Computed values

tetragonal NiCuAl2 (space group #123), +2.4% (001) biaxial strain | PBEsol (remark: doubtful) | ε⊥ (normal to the (001) plane): -3.225 %
orthorhombic zirconium monogermanide (ZrGe) (space group #63) | PET-MAD-S 1.6 (machine-learned potential) | ΔEf: -0.87 eV per atom
hexagonal LaFe3Si2 (space group #191) | PBE (remark: not the ground state; doubtful) | c: 3.647 Å | mean distance between the iron site and the 4 closest atoms: 2.385 Å
tetragonal KLaSn2O6 (space group #123), (001) biaxial strain, ε∥ = +3%, ε⊥ = 0 | PBEsol | strain energy: 24.57 meV per atom | mean in-plane stress σ∥ (positive = tensile): 9.364 GPa